Computed values

AlTaO4 (Cmmm), Zn substituting for Al, 1 in 4 by DFT-PBEsol → substitutional energy 5.71 eV
MgGeAs2 (I-42d), (110) slab, 6.3 Å slab by DFT-HSE06 → electron affinity (EA) 4.55 eV
Ta2NbC3 (C2/m), S substituting for C (site 2 of 2), 1 in 15 by optB88-vdW (remark: doubtful: it includes the strain energy of another functional's geometry) → substitutional energy 0.92 eV
ordered Mg0.25Zn0.75O (Pm-3m) by SevenNet-0 (machine-learned potential) → mean atomic volume 10.1 Å³/atom
Ag (R-3m), (11-20) slab, 7.2 Å slab by WC (remark: doubtful: it includes the strain energy of another functional's geometry) → γ_surf 1.12 J m-2 [lab value: Ag (Fm-3m): mean surface energy 1.14 J/m² (crystal-vapor)]
TaNbVN3 (P3m1), neutral missing vanadium atom, supercell size: 24 atoms by DFT-PBEsol → average nearest-neighbor outward relaxation at the defect site 0.109 Å, largest host-atom relaxation distance 0.116 Å
PtCoO2 (R-3m), (11-20) surface, 7.0 Å film by PBE+U → work function φ 4.32 eV
TiPdSi2 (Pmc21) by DFT-PBEsol → average DOS within approximately ±0.4 eV of the Fermi level 0.477 states/eV per atom
GeSb2SeTe3 (R3m), 2D sheet, 1 monolayer by DFT (LDA) (remark: doubtful) → E_vac − E_VBM 5.30 eV
thortveitite-type Cd2As2O7 (C2/m), (110) slab, 16.7 Å slab by DFT-PBE → E_vac − E_VBM 7.24 eV
rocksalt LiCl, magnesium atom occupying a lithium lattice site, sublattice concentration 1/27 by r2SCAN+D3(BJ)-ATM → substitutional energy 3.56 eV
NbCoPb (F-43m), (110) surface, 10.6 Å film by DFT-PBEsol → γ_surf 2.03 J m-2